First-principles data

V_N–2H complex near the Si₃N₄/Si(001) interface, 3.7 Å deep in a-Si₃N₄, measured from interface 1
functional: r²SCAN
remark: one site in one model; the passivant doesn't stay bonded at the defect; this method missed its lab check
d(N-H), q = +1: 1.028 angstrom
harmonic N–H stretching wavenumber in charge state +1: 3336 1/cm
anharmonic N–H stretching frequency, charge state +1: 3175 1/cm
harmonic N-D stretching-mode wavenumber in the +1 charge state: 2438 1/cm
anharmonic N-D LVM wavenumber, q = +1: 2352 1/cm